{"compound": "CH3F on the (001) face of Al/Cu-terminated η2-CuAl in the b < c < a setting", "method": "rev-vdW-DF2", "remark": "this method missed its lab check on binding energies", "Gibbs adsorption energy within the harmonic approximation at 200 °C and 10 Pa [eV]": 0.70, "Gibbs adsorption energy within the harmonic approximation at 300 °C and 10 Pa [eV]": 0.90, "Gibbs adsorption energy within the harmonic approximation at 400 °C and 10 Pa [eV]": 1.11}
{"compound": "CH2C(OH)CHCO* on Rh(100)", "method": "rev-vdW-DF2", "remark": "this method missed its lab check on binding energies", "Gibbs adsorption energy within the harmonic approximation at 200 °C and 10 Pa [eV]": -1.95, "Gibbs adsorption energy within the harmonic approximation at 300 °C and 10 Pa [eV]": -1.63, "Gibbs adsorption energy within the harmonic approximation at 400 °C and 10 Pa [eV]": -1.31}
{"compound": "Al(CH3)ClI on Al/Cu-terminated θ-CuAl2(101)", "method": "rev-vdW-DF2", "remark": "this method missed its lab check on binding energies", "Gibbs adsorption energy within the harmonic approximation at 200 °C and 10 Pa [eV]": -0.23, "Gibbs adsorption energy within the harmonic approximation at 300 °C and 10 Pa [eV]": 0.04, "Gibbs adsorption energy within the harmonic approximation at 400 °C and 10 Pa [eV]": 0.30}
{"compound": "Al(EtCp)(CH3)2 adsorbed on Al/Ru-terminated RuAl(110)", "method": "r2SCAN+rVV10//rev-vdW-DF2", "remark": "the same calculation in rev-vdW-DF2 missed its lab check on binding energies; an adsorbate's ring lies on the surface, and has nearly left its metal; the slab's lower magnetic state isn't used", "Gibbs adsorption energy within the harmonic approximation at 200 °C and 10 Pa [eV]": -1.91, "Gibbs adsorption energy within the harmonic approximation at 300 °C and 10 Pa [eV]": -1.56, "Gibbs adsorption energy within the harmonic approximation at 400 °C and 10 Pa [eV]": -1.21}
{"compound": "Al(acac)(CH3)2(ads) on Pt(111)", "system": "acac: acetylacetonate", "method": "rev-vdW-DF2", "remark": "this method missed its lab check on binding energies; a bond is so stretched that an adsorbate may be little more than its pieces; some starts fell apart, so it may be short-lived", "Gibbs adsorption energy within the harmonic approximation at 200 °C and 10 Pa [eV]": -0.18, "Gibbs adsorption energy within the harmonic approximation at 300 °C and 10 Pa [eV]": 0.15, "Gibbs adsorption energy within the harmonic approximation at 400 °C and 10 Pa [eV]": 0.47}